{"compound": "In2AlGa3As4Sb2", "space_group": "Cm", "method": "HSE06", "InGa2As2Sb–InAl2As2Sb mixing energy (Cm endmembers as reference) [meV/atom]": 7.140}
{"compound": "In2Al3GaAs4Sb2", "space_group": "Cm", "method": "LDA", "InGa2As2Sb–InAl2As2Sb mixing energy (Cm endmembers as reference) [meV/atom]": 1.590}